{"compound": "monoclinic InAsTe₃", "space_group": "P2₁/m, monoclinic", "method": "HSE06", "formation enthalpy [eV per atom]": -0.17}
{"compound": "CsCl-type SrS(110)", "method": "r2SCAN", "surface energy σ [J/m²]": 0.63}
{"compound": "tetragonal strontium cobalt silicide SrCoSi", "space_group": "P4/nmm, tetragonal", "method": "r2SCAN", "minimum directional plasma frequency [eV]": 3.16, "maximum plasma frequency over all directions [eV]": 3.55, "ωp (E ∥ a) [eV]": 3.16, "plasma frequency ωp along b [eV]": 3.16, "c-axis plasma frequency [eV]": 3.55, "root mean square Fermi velocity [10⁵ m/s]": 4.50}
{"compound": "tetragonal lanthanum ruthenium aluminum boride LaRu₂Al₂B", "space_group": "P4/mmm, tetragonal", "method": "r2SCAN with the coupling to phonons", "electronic heat capacity coefficient calculated with r2SCAN, after any correction for spin-orbit interaction [mJ/(mol K²)]": 5.61}
{"compound": "La2PtCu3", "space_group": "Fmmm", "method": "Meep, on r2SCAN", "wire grid polarizer contrast ratio at 193 nm [dB]": 12.7, "wire-grid polarizer transmittance at 193 nm [%]": 26}
{"compound": "KC2O2N5", "space_group": "P21/c", "method": "HSE06", "calculated min. direct gap [eV]": 3.89}
{"compound": "hexagonal Ca-Mg-Tl compound CaMgTl", "space_group": "P6̄2m, hexagonal", "method": "r2SCAN", "second-largest principal plasma energy ħω_p as a fraction of the largest": 0.46, "solar absorptance αs (flat surface) [%]": 36, "visible light transmission (VLT) at 10 nm film thickness [%]": 26, "quasi-static Q_LSPR (−ε1/ε2) at 300 nm": 1.0126, "optical reflectivity at a wavelength of 300 nm [%]": 58, "polarised reflectance contrast ΔR at 300 nm [points]": 2}
{"compound": "tetragonal Y₅BSe₄", "space_group": "I4/m, tetragonal", "method": "r2SCAN", "magnetic moment [μ_B/atom]": 0.00}